First-principles data

r²SCAN on HSE06 geometries run on GaN (gallium nitride), iron–sulfur defect pair (Fe_Ga–S_N), q = 0, S = 2, approx. Cs point group finished: N↑ − N↓ summed over all Fe atoms = 3.47 electrons, N↑ − N↓ summed over all Ga atoms = 0.09 electrons, N↑ − N↓ summed over all N atoms = 0.38 electrons, N↑ − N↓ summed over all S atoms = 0.07 electrons